Calculated properties

| Formula | Space group | System | measured | Functional | Remark | Result |
|---|---|---|---|---|---|---|
| NpAs2 | P4/nmm | - | ordered moment = 1.45 μB (single crystal, for Np, ferromagnetic phase below 18 K, moments along c, neutron diffraction) | MVS | - | density of electronic states g(E) within roughly 0.4 eV on either side of the Fermi level 0.364 states/eV per atom; near-EF spin polarization 11.42 %; highest spin moment of any atom 3.101 μB |
| 1T-vanadium(IV) selenide | P-3m1 | Pb_V center, x_Pb = 25% | - | HSE06+D3(BJ) | - | total magnetization of the cell 3.446 μB; highest spin moment of any atom 1.811 μB |
| monoclinic Sc2Au2Zn3 | C2/m | (100)-oriented surface, 13.2 Å thick film | - | r²SCAN+rVV10 | - | density of electronic states g(E) within roughly 0.2 eV on either side of the Fermi level 0.571 states/eV per atom |
| trigonal InSiS3 | P-31m | - | - | DFT-LDA | - | theoretical electronic band gap 1.1 eV |
| Mg2Al2Se3Te2 | P-3m1 | sheet, 1 layer | - | HSE06+D3 | - | average distance from each atom to its closest neighbor 2.514 Å; separation of the outermost nuclei along the surface normal 12.89 Å; lattice parameter along the a axis 4.027 Å |
| GaAlAs2 | P1 | neutral Ga interstitial, 24-atom cell, from the pure elements | - | DFT (PBEsol) | doubtful | defect formation enthalpy ΔHf 2.4 eV |
| rhombohedral magnesium telluride | R-3m | Bi_Te center, 1/14 substitution | - | HSE06+D3(BJ) | doubtful: it includes the strain energy of another functional's geometry | energy of substitution 2.6 eV |
| rhombohedral Na2MnTeO6 | R3 | F_O center (3-fold site), 1/24 substitution | - | DFT (r2SCAN) | - | energy of substitution -0.9 eV |
| rhombohedral Zr3N2 | R3m | - | - | HISS | - | theoretical electronic band gap 0.0 eV |
| orthorhombic SrRh2Zn2 | Fmmm | Cd_Zn center (5-fold site), 1/12 substitution | - | DFT (r2SCAN) | - | energy of substitution 0.6 eV |
| TiSn3S4Se4 | C2 | - | - | PBEsol+DMFT | - | maximum long-time d-shell magnetic moment in the paramagnetic phase 0.047 μB; largest unscreened (instantaneous) d-shell local moment 1.417 μB |
| cubic YMnCo4 | F-43m | - | - | AM05 | - | density of electronic states g(E) within roughly 0.4 eV on either side of the Fermi level 1.110 states/eV per atom; near-EF spin polarization -65.98 %; highest spin moment of any atom 3.631 μB |
| tetragonal RuCoCu2 | P4/mmm | (110)-oriented surface, 8.8 Å thick film | - | DFT (PBEsol) | - | density of electronic states g(E) within roughly 0.2 eV on either side of the Fermi level 1.247 states/eV per atom; near-EF spin polarization -18.15 %; highest spin moment of any atom 1.826 μB |
| tetragonal LaCuAuGe2 | I-4m2 | - | - | hybrid DFT (HSE06) | - | theoretical electronic band gap 0.0 eV |
| Al8AsP3Sb4 | C2 | - | - | hybrid DFT (HSE06) | - | volume per atom 25 Å3/atom |
| monoclinic Rh5Cu | C2/m | (110)-oriented surface, 10.2 Å thick film | - | DFT (PBEsol) | - | E_surf 2.8 J m-2 |
| trigonal CsSrBiBr6 | P312 | (11-20)-oriented surface, 3.8 Å thick film | - | DFT (PBEsol) | - | average distance from each atom to its closest neighbor 2.836 Å; vertical distance between the film's topmost and bottommost nuclei 3.692 Å; minimum interatomic distance 2.692 Å |
| tetragonal Cd2SeTe | I-42d | S_Te center, 1/8 substitution | - | LMBJ | doubtful | theoretical largest eigenvalue gap in the neighborhood of the Fermi level 1.770 eV |
| monoclinic TiWSi4 | C2/m | (001)-oriented surface, 14.1 Å thick film | - | DFT (PBEsol) | - | E_surf 1.5 J m-2 |
| tetragonal PtPd9Bi2 | P4/mmm | neutral V_Pd center (site 3 of 4), 24-atom supercell | - | DFT (r2SCAN) | - | density of electronic states g(E) within roughly 0.4 eV on either side of the Fermi level 0.899 states/eV per atom |
| triclinic CsLiCdO2 | P-1 | (010)-oriented surface, 11.2 Å thick film | - | SCAN+rVV10 | - | ionization potential 3.9 eV |
| fluorite-type PtSn2 | Fm-3m | (110)-oriented surface, 4.6 Å thick film | - | DFT (r2SCAN) | - | density of electronic states g(E) within roughly 0.2 eV on either side of the Fermi level 0.601 states/eV per atom |
| tetragonal Ti5IrGa2 | I4/mmm | - | - | DFT (PBEsol) | - | formation energy -0.5 eV/atom |
| wurtzite-derived beryllium silicon nitride | - | Ru_Si center, 1/16 substitution | - | DFT (PBEsol) | doubtful | theoretical largest eigenvalue gap in the neighborhood of the Fermi level 1.577 eV |